First-principles data

When an O atom (bonded to 2 In and 1 Ga; 3.68 Å from the defect) at an O vacancy holding one H (charge +1; as H on metal; the missing O was bonded to 2 In and 2 Ga; nearest metals In at 2.2 Å, Ga at 2.4 Å, Ga at 2.4 Å, In at 2.8 Å and Ga at 3.4 Å) in amorphous In-Ga-O with In:Ga = 1:1 is calculated with HSE06 on r2SCAN geometries (remark: such values missed their lab check; a learned potential made the glass), the ¹⁷O NMR quadrupolar coupling parameter C_Q is 4.83 MHz.

When the reaction SiH2Cl2(g) + Si2H6(g) → SiH3SiHCl2(g) + SiH4(g) is calculated with ωB97X-D3(BJ), the Si-Si distance (new bond in the first product) is 2.32 Å, the Si-Si Mayer bond order (new bond in the first product) is 0.93, the net atomic charge on the first product's reaction-site Si from Hirshfeld population analysis is 0.26 e, the length of the new silicon–hydrogen bond in the second reaction product is 1.48 Å, the Mayer bond order (MBO) of the newly formed Si–H bond in the second product is 0.96 and the q_Hirshfeld(Si) in product 2 is 0.29 e.

When Ba2Bi3 intermetallic (Immm, No. 71) (relaxed using the r2SCAN functional, a the shortest axis and c the longest) is calculated with PBEsol (remark: without dispersion, so weakly bound layers or chains may lie too far apart), the specific Sharvin conductance, (111) plane is 0.291 ×10¹⁵ S/m².

We ran RPBE//rev-vdW-DF2 on the reaction NH* + O* → OH* + N* on Ru/Si-terminated CsCl-type RuSi(110) and found that its transition-state energy relative to the separately adsorbed reactants is 1.11 eV.

We ran optB88-vdW//rev-vdW-DF2 on the elementary step Ta(CH3)3Cl(ad) → Ta(CH3)2Cl(ad) + CH3(ad) on ε-TaN(10-11) terminated by N atoms (remark: the same calculation in rev-vdW-DF2 missed its lab check) and found that its forward barrier Ea,fwd, referenced to the adsorbed reactant is 0.51 eV.

When the third transition state in the aqueous cleavage of the Si-Si bond of SiH(NH2)2-SiH3 (a cluster model of silicon-rich nitride) by HF2⁻ (3 further explicit waters, etchant at 1 mol/L, associative path; at this point: Si-Si breaks) is calculated with B3LYP-D4/C-PCM, the interatomic distance r(Si-Si) for the bond to the departing group is 3.061 Å and the unsigned wavenumber of the imaginary mode is 162 cm⁻¹.

When triethylaluminium adsorbed on a full inhibitor layer of (dimethylamino)trimethylsilane (bound by SiMe3(NMe2) + H* → SiC3H9* + C2H7N; 0.7 per nm²) on methylated amorphous SiO2 (a model of SiOCH), with 2.8 Si-CH3 and 1.4 OH per nm² (1.45 nm² cell) is calculated with HSE06-D3(BJ)//r2SCAN+rVV10 (remark: not checked against measurements; one patch of a glass that a learned potential made; the slab may have a lower form), the energy of molecular adsorption, with negative values meaning bound is -0.82 eV.

When tetrakis(tert-butoxo)hafnium adsorbed on a full inhibitor layer of aniline (bound by aniline + OH* → C6H6N* + H2O; 4.2 per nm²) on amorphous HfO2 surface with an OH density of 6.7 nm⁻² (A = 1.19 nm² per cell) is calculated with r2SCAN+rVV10 (remark: not checked against measurements; crowded by its periodic images; one patch of a glass that a learned potential made), the energy of molecular adsorption, with negative values meaning bound is -1.03 eV.